ωB97M-V/SMD//B3LYP-D4 predicts that the reaction in water in which H$_{2}$O$_{2}$, acting with HCl, oxidizes the Ge–Si bond of Ge(SiH$_{3}$)$_{2}$(OH)-SiH$_{3}$ (a molecular model of SiGe) (stepwise oxidation by 1 molar preassociated etchant with 3 added explicit waters) (remark: this method missed its lab check; ωB97M-V's barriers for Ge and SiGe are far above those from measured etch rates) has a Gibbs free energy barrier at 25 °C (largest rise from the reactants or any preceding minimum) of 81.9 kJ/mol and a log10 k (Eyring, per bond, k in s⁻¹, 25 °C, 1 M preassociated etchant) of -1.6. ωB97M-V/SMD//B3LYP-D4 predicts that the aqueous cleavage of the Sn-O bond of Sn(OH)3-OIn(OH)2(H2O) (a cluster model of an oxide of In, Ga, Zn or Sn, such as IGZO or ITO) by acid hydrolysis with H3O⁺ (3 further explicit waters, etchant at 1 mol/L, hydrolysis) (remark: this method missed its lab check; the metal has fewer neighbors than in many solids, so may react far more easily than its film; the metal may hold too few waters; ωB97M-V's barriers on metals are below measured ones; forms with a further bridge, which can be much lower, were left out) has a Gibbs free energy barrier at 25 °C (largest rise from the reactants or any preceding minimum) of 56.5 kJ/mol and a log10 of the reaction rate per bond in 1/s from the Eyring equation at 25 °C with 1 M etchant of 2.9. ωB97M-V/C-PCM//B3LYP-D4 predicts that the ScCl$_{2}$(H$_{2}$O)-NHSc(OH)$_{2}$(H$_{2}$O) + H$_{2}$O$_{2}$(aq) Sc-N bond-cleavage step without O-O scission, on a cluster model of ScN (1 M etchant, 3 more waters treated explicitly, bond from the metal to the incoming group forms first) (remark: this method missed its lab check; rough, as its top isn't a saddle; the metal has fewer neighbors than in many solids, so may react far more easily than its film; the metal may hold too few waters; ωB97M-V's barriers on metals are below measured ones; forms with a further bridge, which can be much lower, were left out) has a Gibbs free energy barrier at 25 °C (largest rise from the reactants or any preceding minimum) of 63.0 kJ/mol and a log10 of the reaction rate per bond in 1/s from the Eyring equation at 25 °C with 1 M etchant of 1.8. PBE0-D3(BJ)/SMD//B3LYP-D4 predicts that the cleavage by HF$_{2}$⁻ with NH$_{4}$⁺ of the Si–N bond of Si(OSiH$_{3}$)$_{3}$–NHSiH$_{3}$, a silicon oxynitride cluster, in aqueous medium (microsolvated by 3 additional H2O, c(preassociated etchant) = 1 mol/L, associative path) (remark: this method missed its lab check; ωB97M-V's Si-N barriers are far below those from measured etch rates) has a Gibbs free energy barrier at 25 °C (largest rise from the reactants or any preceding minimum) of 58.4 kJ/mol and a log10 k (Eyring, per bond, k in s⁻¹, 25 °C, 1 M preassociated etchant) of 2.6.